{"formula": "trigonal In₃B₃N₄P₂", "sg": "P3m1", "xc": "rev-vdW-DF2", "average volume per atom [Å³/atom]": 12.9}
{"formula": "trigonal Eu₂H₃I", "sg": "P-3m1", "xc": "WC", "magnetic moment [μ_B/atom]": 2.33}